First-principles data

crystal	system	method	remark	initial-state contribution to the Zn 1s binding energy shift from the average over Zn atoms in the defect-free film [eV]	ΔEB(Zn 1s, initial state) with respect to the same site in the defect-free cell [eV]
amorphous InGaZnO4	Zn atom (bonded to 4 O; 3.96 Å from the defect) at an O vacancy (charge +2; the missing O was bonded to 2 In and 1 Zn; nearest metals In at 2.0 Å, In at 2.1 Å, Zn at 2.8 Å, Zn at 3.5 Å and Ga at 3.6 Å)	r²SCAN	not checked against measurements; a learned potential made the glass; includes a lasting rearrangement of the glass; without the cell's charged background, about 0.2 eV higher per unit of positive charge; with the core hole its sign may differ	0.12	0.10